Calculated properties

Formula & Symmetry & Theory & Result \\
\hline
Li$_{2}$CeYSe$_{4}$ & P2/m, no. 10 & DFT-r2SCAN & magnetic moment per atom 0.12 μ_B/atom \\
C5H12AlN & P21/c & r2SCAN+rVV10 & electron effective mass along b 1.3 m₀; electron effective mass m* along a direction tilted 24° from the reciprocal axis a* 2.0 m₀; electron effective mass at 9° from [10−1] 6.8 m₀ \\
ScRu5Al4 & P4/mmm & DFT-r2SCAN & unscreened intraband plasma energy 6.38 eV; smallest principal Drude plasma energy ħω_p 5.25 eV; lowest plasmon frequency 2.06 eV; width of the transparent window on the high-energy side of the plasmon 0.00 eV; negative of the ratio of the real to the imaginary part of the permittivity at 633 nm 0.61; α$_{s}$ (opaque sample) 35 % \\
tungsten(IV) oxide & P4$_{2}$/mnm, no. 136 & r2SCAN+U & Im ε$_{inter}$ at ħω = 3 eV 1.0; Im ε$_{inter}$ at ħω = 5 eV 2.0 \\